Formula	Method	Remark	Valence offset (film less substrate) [eV]	Conduction offset (film less substrate) [eV]
InAs(110) covered by Y3Al5O12(110)	r²SCAN+rVV10 with HSE06 band edges	-	-3.12	2.83
CuAlSe2(110) covered by Ge(110)	r²SCAN+rVV10	not checked against measurements	0.83	-0.32